compound & space group & case & experimental value & theory & remark & result \\
\hline
SnTi$_{2}$CaSrO$_{8}$ & Cm & - & - & DFT (PBEsol) & - & frequency of the lowest Γ-point optical mode (negative values denote imaginary frequencies) 44.86 cm^-1 \\
CdSr$_{2}$Ba & I4/mmm & - & - & r2SCAN meta-GGA & - & formation energy per atom -0.2 eV per atom \\
Zr$_{3}$Mg$_{2}$O$_{8}$ & C2/m & - & - & HSE06 hybrid DFT & - & calculated energy band gap 5.5 eV \\
beryllium (Be) & P6$_{3}$/mmc & +3.6% shear strain between [0001] and [11-20] & unstrained Be (α hcp, P63/mmc): resistivity 4 μΩ cm (293 K) & r2SCAN meta-GGA & - & room-temperature resistivity 3 μΩ cm \\
As$_{4}$Te$_{3}$SeCl$_{4}$ & P1 & - & - & rVV10 & - & incompressibility 28 GPa \\
CoIrF₆ (cobalt iridium fluoride) & R3̄ & pressurized to 3 GPa & - & r2SCAN+rVV10 & - & calculated energy band gap 0.0 eV \\
Zn$_{3}$CdMgS$_{5}$ & R3m & - & - & HSE06 hybrid DFT & - & calculated energy band gap 2.9 eV \\
CsGeSbI6 & P312 & - & - & r2SCAN+SOC & - & electron band mass 0.87 m_e \\
ordered MoSn$_{1.5}$Si$_{0.5}$ & Fmm2 & - & - & DFT (PBEsol) & without LO-TO splitting & top zone-centre optical mode 257 cm^-1 \\
Ni$_{2}$Pt$_{7}$ & P-31m & at 7.5 GPa & - & vdW-DF-cx & - & magnetization M 0.3 Bohr magnetons per atom \\
silver plumbite (Ag$_{2}$PbO$_{2}$) & C2/c & - & - & r2SCAN meta-GGA & without LO-TO splitting & top zone-centre optical mode 482 cm^-1 \\
RuScNaH$_{6}$ & F-43m & - & - & PET-OMAD-S (machine-learned potential) & - & incompressibility 72 GPa \\
WTi$_{2}$ & I4/mmm & -1.5% biaxial strain in the (001) plane & - & HSE06 hybrid DFT & - & DOS near E$_{F}$ (about ±0.2 eV) 1.096 states/eV per atom; average Fermi velocity 3.506 10⁵ m/s; E$_{strained}$ − E$_{unstrained}$ 4.709 meV per atom; average in-plane stress (tensile positive) -3.296 GPa \\
Sn$_{3}$NO$_{4}$F$_{3}$ & R3 & at 10 GPa & - & HSE06 hybrid DFT & without LO-TO splitting & top zone-centre optical mode 1454 cm^-1 \\
ZrPt2S2Se4 & P3m1 & - & - & DFT-LDA & doubtful: it includes the strain energy of another functional's geometry & formation energy per atom -0.8 eV per atom \\
NaRb$_{2}$P & P6$_{3}$/mmc & -0.75% biaxial strain in the (0001) plane & - & DFT (PBEsol) & - & frequency of the lowest Γ-point optical mode (negative values denote imaginary frequencies) 53.31 cm^-1 \\